We ran r2SCAN ΔSCF on r2SCAN+rVV10 geometries on a Cl atom (bonded to Zr, and to Ti of the surface; one of 3 alike) of intact adsorbed ZrCl4 on hydroxylated anatase TiO2(001), with 4.7 terminal OH per nm² (coverage 0.78 per nm²) (remark: its lab check passed, but had no case like this; the real surface's full reconstruction is left out) and found that its core-level Cl 2p3/2 binding energy (from the vacuum level of the adsorbate-free surface, calibrated to one measured line) is 204.05 eV.
We ran rev-vdW-DF2 on CHC(O)CC(O)O adsorbed on the Ir (100) facet (remark: this method missed its lab check) and found that its formation energy (against CH4(g), H2O(g) and H2(g)) is 4.79 eV.
We ran DFT-r2SCAN on hydrogen in an interstitial position in fluorite CaF<sub>2</sub> (charge +1, D2h symmetry, local vibrational mode: the highest of 3, an asymmetric F-H-F stretch) (remark: rough, as the stretch pulls hard on its neighbours) and found that its harmonic wavenumber is 1683 cm-1 and its harmonic wavenumber (D in place of the defect's H) is 1216 cm-1.
We ran DFT-r2SCAN on an O atom (bonded to 3 Ga; 2.91 Å from the defect) at an O vacancy (charge +2; the missing O was bonded to 3 Ga; nearest metals Ga at 1.9 Å, Ga at 2.2 Å, Ga at 2.6 Å, In at 2.8 Å and Ga at 3.1 Å) in amorphous In-Ga-O with In:Ga = 1:2 (remark: such values missed their lab check; a learned potential made the glass; includes a lasting rearrangement of the glass) and found that its quadrupole coupling C_Q of ¹⁷O is 5.02 MHz and its field-gradient asymmetry η is 0.30.
We ran HISS on interstitial O near the interface of nitrided SiO2 on Si(110) (9.4 Å into the Si from interface 2, bonded to 2 Si at charge 0, Fermi level at the VBM of Si, against O2 molecules) (remark: one site in one model; not checked against measurements) and found that its formation energy (charge 0) is -2.99 eV.
We ran CCSD(T)//ωB97X-D3(BJ) on the gas-phase dissociation SnHEt3 → SnEt3 + H (remark: not checked against measurements) and found that its bond dissociation energy at 0 K is 3.23 eV.
When O interstitial near the amorphous HfO<sub>2</sub>/amorphous InGaZnO<sub>4</sub> interface (4.5 Å into the amorphous InGaZnO4 from interface 2, bonded to 2 O at charge +2, bonded to 1 In + 2 Zn at charge -2) is calculated with HISS (remark: one site in one model; the defect moves or rebonds away from this site; not converged with the cell's size; its depth differs with its charge; the same calculation in HSE06 missed its lab check), the effective correlation energy U (charge -1) is -0.13 eV.
We ran DFT-r2SCAN on fluorine incorporated in place of oxygen in an amorphous oxide of In, Ga and Zn in the atomic ratio 1:2:1 (at an O site originally bonded to Zn at 1.93 Å, Zn at 1.94 Å, Zn at 2.01 Å, Ga at 2.02 Å) (remark: a learned potential made the glass; not checked against measurements; one site in one model) and found that its Fermi level, counted upwards from the conduction band minimum, at which the ion takes two electrons and parts into a neutral O vacancy and a distant ion (charge +1) is 0.88 eV.